Calculated properties

When GaN (P63mc) (wurtzite structure, in compression along [2-1-10], other stresses relaxed) is calculated with r²SCAN, the d(Ga–N) of the most stretched bond at compressive strain ε$_{c}$ = 0% is 1.949 angstrom, the d(Ga–N) of the most stretched bond at compressive strain ε$_{c}$ = 0.8% is 1.947 angstrom, the d(Ga–N) of the most stretched bond at compressive strain ε$_{c}$ = 2% is 1.945 angstrom, the d(Ga–N) of the most stretched bond at compressive strain ε$_{c}$ = 4% is 1.942 angstrom, the d(Ga–N) of the most stretched bond at compressive strain ε$_{c}$ = 6% is 1.939 angstrom and the d(Ga–N) of the most stretched bond at compressive strain ε$_{c}$ = 8% is 1.935 angstrom.